Computed values

## beta-beryllium monoxide
PET-MAD-S 1.6 (machine-learned potential) results
remark: without LO-TO splitting
highest phonon wavenumber at q = 0 (without LO–TO splitting): 995 1/cm
experimental value: BeO (bromellite, P63mc): highest zone-centre phonon = 1097 cm⁻¹ (Raman)

## MgSSe2TeZn3 (space group Pmm2, #25)
MGGAC results
remark: doubtful
directional harmonic mean hole mass ⟨1/mh*⟩⁻¹: 0.625 m0

## BiInO4 (space group Cmcm, #63)
MACE-MPA-0 (machine-learned potential) results
remark: without LO-TO splitting
highest phonon wavenumber at q = 0 (without LO–TO splitting): 620 1/cm

## CdGeK2O4 (space group I-4, #82)
r2SCAN+D3(BJ) results
volume: 16 Å^3/atom